First-principles data

With r2SCAN, we obtain for Tl2Zr3OF12 (space group R-3m) a field gradient Vzz (Zr) of -6.62 ×10²¹ V/m², a field gradient's asymmetry (Zr) of 0.58, a quadrupole coupling size (Zr) of 28.2 MHz, a highest NQR line (Zr) of 7.98 MHz, a field gradient Vzz (O) of -0.054 ×10²¹ V/m² and a field gradient's asymmetry (O) of 0.00.
With r2SCAN+rVV10, we obtain for CuMnIn₂Se₄ (space group I4̄2m) an elastic constant (C11) of 58.7 GPa, an elastic constant (C12) of 40.4 GPa, an elastic constant (C13) of 45.2 GPa, an elastic constant (C33) of 57.3 GPa, an elastic constant (C44) of 11.8 GPa and an elastic constant (C66) of 4.4 GPa.
With r2SCAN shifted to the HSE06 gap, we obtain for Sr₃NF₃ (space group Pm3̄m) a refractive index at long wavelengths of 1.77, an electronic permittivity of 3.15, a refractive index at 589 nm of 1.89, an onset of direct absorption at 1 per μm of 2.32 eV, a calculated onset above band gap of 0.06 eV and an onset of direct absorption at 10 per μm of 3.20 eV.
Calculations on V₂FeCoP₂ (space group Pmc2₁) with r2SCAN yield a field gradient Vzz (Fe) of 1.38 ×10²¹ V/m², a field gradient's asymmetry (Fe) of 0.49, a field gradient Vzz (Co) of -1.63 ×10²¹ V/m², a field gradient's asymmetry (Co) of 0.58, a quadrupole coupling size (Co) of 16.6 MHz and a highest NQR line (Co) of 3.42 MHz.
With r2SCAN, we obtain for strontium lanthanum gallate (SrLaGaO₄) (space group I4mm) a hole mass (in the ab plane) of 3.2 m_e and a hole mass (along c) of 1.8 m_e.
Calculations on Na₂AmO₂(BO₃) (space group Cmcm) with r2SCAN yield an electron mass (along b) of 6.4 m_e and an electron mass (along a) of 17 m_e.
Calculations on CaMn₂(P₂O₇)₂ (space group P1) with r2SCAN+U shifted to the HSE06 gap yield an onset of direct absorption at 1 per μm of 3.59 eV, a calculated onset above band gap of 0.39 eV, an onset of direct absorption at 10 per μm of 4.30 eV, a direct absorption at 589 nm of 0.00 per μm and an efficiency of an ideal solar cell 0.5 μm thick by direct absorption of 1.0 %.
Calculations on La₃RhBi (space group Cmcm) with r2SCAN+rVV10 yield a volume of 30.9 Å³ per atom.
Calculations on vanadium monoantimonide (VSb) (space group Pnma) with r2SCAN yield a nearest neighbours (V–Sb) of 2.68 Å.
Calculations on LiPr₂AgO₂Se₂ (space group P4̄m2) with r2SCAN yield an electron mass (in the ab plane) of 0.30 m_e and an electron mass (along c) of 0.41 m_e.
With r2SCAN+rVV10, we obtain for AgTe₃ (space group Im3̄m) a bulk modulus of 60 GPa.
Calculations on vanadium(IV) fluoride (VF₄) (space group C2/c) with r2SCAN+U+rVV10 yield a site moments (V) of 0.74 μB.